First-principles data

formula & case & functional & remark & result \\
\hline
Si2Cl6 adsorbed on Si-terminated Mo3Si(110) precovered with 14.8 F per nm² & 1.35 nm² cell & r2SCAN+rVV10//rev-vdW-DF2 & the same calculation in rev-vdW-DF2 missed its lab check on clean surfaces; the surface itself rearranges; the layer rearranges into a lower form than its reference; may include a further rebuilding of the surface & adsorption energy (negative if bound) -0.47 eV \\
WCl5 on the silanol-free α-quartz SiO2(0001) surface terminated by Si–O–Si bridges & molecularly adsorbed at 0.70 per nm² & HSE06-D3//r2SCAN+rVV10 & not checked against measurements & adsorption energy (negative if bound) -0.63 eV \\
CO on Ir(100) & - & rev-vdW-DF2 & this method missed its lab check & adsorption energy (negative if bound) -2.24 eV; formation energy (against CH4(g), H2O(g) and H2(g)) 0.51 eV \\
Al(CH3)3 adsorbed on Rh(111) precovered with 1.3 hfac per nm² & 1.57 nm² cell, hfac: hexafluoroacetylacetonate & RPBE//rev-vdW-DF2 & the same calculation in rev-vdW-DF2 missed its lab check on clean surfaces; an adsorbed state may be short-lived & adsorption energy (negative if bound) -0.79 eV \\
SiMe3Cl adsorbed on AlN(10-10), with one NH2 on each top Al and one H on each top N & molecularly adsorbed at 1.08 per nm² & ωB97M-V//r2SCAN+rVV10 & not checked against measurements & adsorption energy (negative if bound) -0.46 eV \\
EtOH adsorbed on bare zinc-blende ZnS(110) & coverage 0.82 per nm², intact & ωB97M-V//r2SCAN+rVV10 & the same calculation in r2SCAN+rVV10 missed its lab check & adsorption energy (negative if bound) -1.09 eV \\
MeCpH adsorbed on Al-terminated D023-ZrAl3(110) & MeCpH: 1-methylcyclopentadiene & rev-vdW-DF2 & this method missed its lab check & adsorption energy (negative if bound) -1.16 eV; formation energy (against CH4(g) and H2(g)) 5.32 eV \\
CH3CH(CH3)OH on F-precovered Ru(0001) (11.8 F/nm²) & supercell area of 1.02 nm² & r2SCAN+rVV10//rev-vdW-DF2 & the same calculation in rev-vdW-DF2 missed its lab check on clean surfaces & adsorption energy (negative if bound) -1.68 eV; change in adsorption energy from the clean surface (positive if weaker) -0.57 eV \\
Mo(C6H6)2 adsorbed on Si-terminated tetragonal MoSi2(112) precovered with 1.2 C6H6 per nm² & 1.65 nm² cell & optB88-vdW//rev-vdW-DF2 & the same calculation in rev-vdW-DF2 missed its lab check on clean surfaces; an adsorbed state may be short-lived & adsorption energy (negative if bound) -1.21 eV; change in adsorption energy from the clean surface (positive if weaker) -0.06 eV \\
Mo(CO)6 on O-precovered Mo(321) (10.8 O/nm²) & supercell area of 1.67 nm² & r2SCAN+rVV10//rev-vdW-DF2 & the same calculation in rev-vdW-DF2 missed its lab check on clean surfaces; an adsorbed state may be short-lived & adsorption energy (negative if bound) -0.65 eV \\
ring fragment cyclo[CH(SiCl3)CHCHCHCH] adsorbed on the Si-terminated Mo5Si3(110) facet & - & RPBE//rev-vdW-DF2 & the same calculation in rev-vdW-DF2 missed its lab check & adsorption energy (negative if bound) -0.29 eV; formation energy (against HCl(g), SiH4(g), CH4(g) and H2(g)) 4.23 eV \\
C2H4 on unpassivated GaAs(110) & molecularly adsorbed at 0.74 per nm² & HSE06-D3//r2SCAN+rVV10 & the same calculation in r2SCAN+rVV10 missed its lab check & adsorption energy (negative if bound) -0.61 eV \\